DFT results

When wurtzite AlAs (P63mc) (at 300 K) is calculated with r²SCAN, the frequency at 50% cumulative lattice thermal conductivity for 100 nm grains is 104 cm^-1 and the frequency at 90% cumulative lattice thermal conductivity for 100 nm grains is 168 cm^-1.
We ran r²SCAN+rVV10 and r²SCAN on Ca4Sb2S (I-42d) and found that its maximum longitudinal piezoelectric coefficient e$_{33}$* is 0.68 C m⁻², its maximum d$_{33}$ over all directions is 17.4 pC/N, its maximum shear piezoelectric response d$_{shear}$ is 57.8 pC/N, its abs(d$_h$) is 0.0 pC/N, its longitudinal piezoelectric g constant maximised over direction is 72.1 mV m/N and its max. thickness-mode k² is 3.3 %.